Relaxed structures from a DFT study of these cases:
- the reaction Hf(C2H5)3* + F* + C2H6(g) → Hf(C2H5)4* + HF(g) at a top Hf atom (originally bonded to 6 F; already out on the surface, 6.3 Å from its lattice site) on fluorinated monoclinic HfO2(-111), with 18.3 F per nm²
- the reaction Hf(C2H5)4* → Hf vacancy + Hf(C2H5)4(g) at a top Hf atom (originally bonded to 6 F; already out on the surface, 6.3 Å from its lattice site) on fluorinated monoclinic HfO2(-111), with 18.3 F per nm²
- the reaction Hf* + 4 F* → Hf vacancy + HfF4(g) at a top Hf atom (originally bonded to 6 F; already out on the surface, 6.3 Å from its lattice site) on fluorinated monoclinic HfO2(-111), with 18.3 F per nm²
- the reaction Hf* + 4 F* + 4 C2H6(g) → Hf vacancy + Hf(C2H5)4(g) + 4 HF(g) at a top Hf atom (originally bonded to 6 F; already out on the surface, 6.3 Å from its lattice site) on fluorinated monoclinic HfO2(-111), with 18.3 F per nm²
- the reaction Hf(C2H5)3* + F* + Zn(C2H5)2(g) → Hf(C2H5)4* + ZnF(C2H5)(g) at a top Hf atom (originally bonded to 6 F; already out on the surface, 6.3 Å from its lattice site) on fluorinated monoclinic HfO2(-111), with 18.3 F per nm²
- the reaction Hf* + 4 F* + 4 Zn(C2H5)2(g) → Hf vacancy + Hf(C2H5)4(g) + 4 ZnF(C2H5)(g) at a top Hf atom (originally bonded to 6 F; already out on the surface, 6.3 Å from its lattice site) on fluorinated monoclinic HfO2(-111), with 18.3 F per nm²
- a top Hf atom (originally bonded to 6 F; already out on the surface, 6.3 Å from its lattice site) carrying 3 C2H5 (the surface has 3 F fewer) on fluorinated monoclinic HfO2(-111), with 18.3 F per nm²
- a top Hf atom (originally bonded to 6 F; already out on the surface, 6.3 Å from its lattice site) carrying 4 C2H5 (the surface has 4 F fewer) on fluorinated monoclinic HfO2(-111), with 18.3 F per nm²

They can include metastable forms and reference structures, such as a clean host or a free molecule. Learned potentials proposed many of the starting structures, and made any amorphous part.

A slab (C8F44H20Hf36O48), relaxed in r2SCAN+rVV10 with the first 48 atoms held:
156
Lattice="11.8704 0 0 -4.9449 11.0328 0 0 0 30" pbc="T T F"
F 9.338 1.95 6.002
F 3.736 5.632 6
F -1.868 9.308 6
F 6.496 1.331 6.55
F 0.893 5.012 6.549
F 7.156 8.689 6.55
F 2.478 2.904 6.79
F 8.741 6.584 6.793
F 3.136 10.257 6.793
F -0.059 2.375 6.91
F 6.208 6.051 6.912
F 0.603 9.726 6.913
F 7.902 3.656 7.112
F 2.297 7.333 7.113
F -3.308 11.009 7.113
F 10.588 0.273 7.436
F 4.982 3.952 7.436
F -0.624 7.63 7.437
O 4.238 0.622 7.831
Hf 9.644 2.478 7.787
O -1.368 4.301 7.831
Hf 4.039 6.155 7.787
O 4.898 7.978 7.832
Hf -1.566 9.832 7.787
Hf 6.326 0.195 8.047
Hf 0.721 3.875 8.045
Hf 6.986 7.552 8.046
Hf 3.796 2.488 8.232
Hf -1.809 6.166 8.234
Hf 4.457 9.844 8.233
F 8.348 0.873 8.5
F 2.743 4.551 8.499
F -2.862 8.229 8.502
Hf 0.484 0.349 8.714
Hf 6.749 4.027 8.713
Hf 1.143 7.705 8.713
F 1.806 2.053 8.871
O 5.873 2.157 8.941
F 8.072 5.729 8.873
O 0.267 5.835 8.941
F 2.467 9.407 8.875
O 6.533 9.512 8.942
O -0.677 2.062 9.205
O 5.588 5.74 9.205
O -0.017 9.419 9.206
O 8.494 3.226 9.455
O 2.889 6.904 9.455
O -2.716 10.583 9.456
O 3.795 2.891 10.187
O -1.798 6.579 10.169
O 4.478 10.299 10.168
O 6.605 0.193 10.525
O 1 3.858 10.49
O 7.268 7.538 10.501
O 0.222 0.275 10.797
O 6.486 3.942 10.8
O 0.874 7.612 10.821
Hf 5.482 1.992 11.132
Hf -0.088 5.645 11.105
Hf 6.136 9.332 11.106
Hf -0.26 2.307 11.248
O 4.859 7.767 11.214
O 4.211 0.415 11.322
O -1.391 4.09 11.295
Hf 5.965 5.993 11.305
Hf 0.396 9.664 11.315
Hf 8.543 3.474 11.451
O 4.03 5.353 11.539
Hf 2.925 7.136 11.505
Hf -2.672 10.859 11.498
O 9.673 1.699 11.588
O -1.576 9.054 11.559
Hf -2.844 7.474 11.705
Hf 8.387 0.1 11.758
Hf 2.786 3.773 11.806
O 8.026 5.496 12.044
O 2.471 9.189 12.011
O 1.752 1.84 12.064
O 7.285 1.943 12.287
O 1.626 5.568 12.318
O -3.958 9.3 12.272
O -1.17 6.533 12.627
O 5.11 10.164 12.649
O 4.477 2.876 12.677
F -0.19 2.716 13.304
O 0.488 9.905 13.349
O 5.968 6.36 13.355
F 8.787 3.672 13.623
O 3.267 7.315 13.585
O -2.302 11.008 13.758
O -3.25 7.355 13.852
O 3.071 11.004 13.919
O 2.414 3.664 13.972
Hf 7.598 5.446 14.115
Hf 2.204 9.071 14.128
O 0.214 0.119 14.231
Hf 1.424 1.756 14.243
F 0.764 7.455 14.227
O 6.496 3.794 14.446
Hf -3.502 9.383 14.448
Hf 7.492 1.965 14.537
O 5.603 1.344 14.644
F 9.679 1.687 14.628
F -0.012 5.193 14.562
Hf -1.282 6.906 14.598
F 6.296 8.727 14.632
Hf 2.041 5.622 14.675
Hf 5.231 10.797 14.674
Hf 4.531 3.277 14.797
O -1.519 8.861 14.874
Hf -0.552 10.765 14.993
O 4.052 5.259 15.078
Hf 4.852 7.1 15.12
F 4.028 9.142 15.226
F 3.198 1.689 15.393
F 9.297 5.479 15.37
F 6.736 6.289 15.74
F 2.595 7.35 15.816
F 1.201 9.773 15.751
F 0.613 2.309 15.871
F -3.73 9.569 16.318
F 7.794 1.873 16.4
F 5.023 3.131 16.633
F -0.628 6.837 16.556
F 5.461 10.79 16.553
H 0.571 4.471 16.719
C 1.53 5.003 16.821
F -0.965 10.737 16.843
H -1.499 3.477 16.919
F 4.917 7.393 16.987
H 2.631 3.192 17.331
H 1.395 6.003 17.269
C 2.464 4.196 17.72
H 8.654 6.905 17.672
H 3.434 4.681 17.825
C -1.549 3.643 18.01
H 9.241 3.708 18.231
Hf -0.835 5.683 18.289
H 10.46 1.504 18.448
H -1.551 8.761 18.353
H 0.132 2.338 18.486
C -2.648 6.871 18.614
C -0.928 2.443 18.73
H 2.055 4.063 18.726
C -2.274 8.302 19.035
H -3.143 8.965 19.042
H 8.539 6.421 19.344
H -1.009 2.54 19.816
H -1.836 8.325 20.036
C 0.291 6.038 20.105
H 1.25 5.532 20.218
H -1.595 4.847 20.296
H 0.421 7.088 20.369
C -0.82 5.362 20.922
H -1.393 6.065 21.524
H -0.451 4.559 21.559
